{"formula": "Ge(111) surface with each topmost Ge atom bonded to one H atom", "case": "etch step (*Ge)SiH2(OH) + H2O(g) → *GeH + SiH2(OH)2(g) (H2O breaking the last Si-Ge back bond), 1.25 nm² cell", "xc": "r2SCAN+rVV10", "Si-O distance at the transition state (a bond that the reaction forms) [Å]": 1.83, "Ge-H distance at the transition state (a bond that the reaction forms) [Å]": 2.34, "oxygen–hydrogen separation in the transition state for the bond that breaks [Å]": 1.00, "silicon–germanium separation in the transition state for the bond that breaks [Å]": 3.00}